Calculated properties

compound; symmetry; method; result
Mn2AsTe2; R-3m; r2SCAN+rVV10; "imaginary part of the interband dielectric function at 0.5 eV 67; imaginary part of the interband dielectric function at 0.75 eV 37; imaginary part of the interband dielectric function at 1 eV 29; imaginary part of the interband dielectric function at 1.25 eV 22; imaginary part of the interband dielectric function at 1.5 eV 19; imaginary part of the interband dielectric function at 2 eV 13"
Sm2OS2; P2_1/c, no. 14; r2SCAN meta-GGA; conduction-band effective mass 2.20 mₑ